A 2D sheet of InSbSeTe2 in R3m, #160 (1-layer-thick film) was studied in PBE+D3(BJ), where its formation energy equals -0.1 eV atom⁻¹. Within r2SCAN, GeSi3 in Pmn21 (remark: doubtful: it includes the strain energy of another functional's geometry) is found to have a formation energy of 0.0 eV atom⁻¹. Within PBE, a slab cut parallel to the (110) plane of NiPd (roughly 8 Å in thickness, a {100} face of the cubic parent, outermost nickel substituted with gold) is found to have a workfunction of 5.1 eV. Within r2SCAN, the neutral Mg vacancy (next to 2 Se and 2 Te) in Mg3SeTe2 in I-4m2, #119 (cell size N_atoms = 30) is found to have a mean radial displacement of the defect's first coordination shell (positive outward) of -0.299 angstrom and a largest host-atom relaxation distance of 0.811 angstrom. the (110) fluorite-type cobalt disilicide surface (slab thickness = 3.8 Å) was studied in PBEsol, where its workfunction equals 4.8 eV. Measurements on CoSi2 (Fm-3m) find a work function of 4.55 eV (polycrystal). PtNi4Al5 in P4/mmm was studied in PET-OMat-S (machine-learned potential) (remark: without LO-TO splitting), where its highest-frequency Γ mode without LO–TO splitting equals 352 1/cm. Within PBE, the (110) Y2Sc2InN5 surface in I4/mmm, #139 (slab thickness = 9.5 Å) is found to have a conduction band minimum below the vacuum level of 2.7 eV. The (10-10) surface of AuAg in R-3m (6.8 Å film) was studied in WC (remark: doubtful: it includes the strain energy of another functional's geometry), where its surface energy γ equals 1.1 J/m^2. A neutral Ag interstitial in 4H-Ag in P63/mmc (36-atom cell) was studied in PBEsol (remark: doubtful), where its D(E) averaged from about 0.4 eV below to about 0.4 eV above EF equals 0.246 states/eV per atom. Within r²SCAN+D3(BJ)+SOC, a Ge-for-Sn substitution in Ti2CSn MAX phase in P6_3/mmc, #194 (+1.6% biaxial strain in the (0001) plane (indexed on the ordered cell), 1 in 8) (remark: doubtful: it includes the strain energy of another functional's geometry) is found to have an energy of substitution of -0.1 eV. Within PET-OMat-S+D3(BJ) (machine-learned potential), ordered SnS0.5Se1.5 in P2_1/m, #11 is found to have a bulk modulus K of 37 GPa. Within PBEsol, a slab cut parallel to the (110) plane of Cu (copper) (~8 Å thick) is found to have a workfunction of 4.5 eV. PtNiAl2 in Pmn2_1, #31 was studied in SCAN, where its D(E) averaged from about 0.2 eV below to about 0.2 eV above EF equals 0.335 states/eV per atom. Au substituting for Mg in MgZn2O3 in P3m1 (under +0.75% of biaxial strain in the (0001) plane ({111} on the underlying cubic axes), 1 in 4) was studied in PBE, where its a-axis lattice constant equals 3.295 angstrom, its c-axis lattice parameter equals 8.112 angstrom, its average bond length at the dopant site (4 nearest neighbors) equals 2.254 angstrom and its relative change in volume per atom equals 2.265 %. tetragonal cesium bifluoride was studied in PBE, where its a-axis lattice constant equals 6.265 angstrom and its c-axis lattice parameter equals 7.917 angstrom. In experiments on CsHF2 (I4/mcm), a = 6.14, c = 7.84 Å (α, 313 K). YFe3 in R-3m, #166 was studied in PBEsol, where its a-axis lattice constant equals 4.982 angstrom and its c-axis lattice parameter equals 23.82 angstrom. As measured, it has a = 5.133, c = 24.6 Å (PuNi3 type).